DD-RSH-CAM predicts that the point defect Siᵢ in ordered Hf₀.₅Zr₀.₅O₂ [P2₁] (ordered phase of the alloy) (remark: a lower state may be missing; this method missed its lab check) has a transition level (4+/2+) above E_v of 4.86 eV, a transition level (4+/2+) below E_c of 1.88 eV, a transition level (0/2−) above E_v of 5.52 eV, a transition level (0/2−) below E_c of 1.22 eV, a transition level (2−/4−) above E_v of 5.79 eV and a transition level (2−/4−) below E_c of 0.95 eV.
rev-vdW-DF2 gives substitutional defect Si_W in an unsupported 2H-WSe₂ sheet one monolayer thick (remark: such values missed their lab check) a donor level (+/0) above E_v of -0.04 eV, a donor level (+/0) below E_c of 1.63 eV, a (+1/0) charge transition level relative to the vacuum level of -5.35 eV, an acceptor level (0/−) above E_v of 0.86 eV, an acceptor level (0/−) below E_c of 0.74 eV and a (0/-1) charge transition level relative to the vacuum level of -4.46 eV.